Computed values

compound & symmetry & functional & volume per atom [A^3/atom] \\
\hline
Ni7Ir3 & C2/m & r2SCAN & 11.8 \\
Ca$_5$Rh$_2$Sb & I4/mcm, no. 140 & r2SCAN & 26.9 \\
ordered Ta$_{0.5}$Nb$_{0.5}$W$_2$ & P$\bar{3}$m1, no. 164 & r2SCAN & 16.5 \\
Ti$_4$CSb$_2$ & Pbam, no. 55 & r2SCAN & 17.2 \\
Ta2V4Ga3C3 & C2/c & r2SCAN & 12.5 \\
LaAsS & Pnma & r2SCAN & 24.3 \\
Sc$_2$ZnSi$_2$ & C2/m, no. 12 & r2SCAN & 17.1 \\
K$_4$Np$_3$PuS$_8$ & R$\bar{3}$m, no. 166 & r2SCAN+rVV10 & 27.0 \\
Ti2VRh5 & Pbam & r2SCAN & 14.1 \\
Sc2Zr3Rh2 & C2/m & r2SCAN & 21.0 \\
BaCuIn$_3$ & I4mm, no. 107 & r2SCAN & 26.4 \\
Na$_3$In$_2$(PO$_4$)$_3$ & C2/c, no. 15 & r2SCAN & 12.0 \\
Fe$_6$NiP$_4$ & P$\bar{6}$m2, no. 187 & r2SCAN & 11.4 \\
RbGd$_2$F$_7$ & Cmmm, no. 65 & r2SCAN & 18.1 \\
C$_{27}$H$_{26}$O$_5$S & P1, no. 1 & r2SCAN+rVV10 & 9.2 \\
PaHTe$_2$ & R3m, no. 160 & r2SCAN+rVV10 & 25.4 \\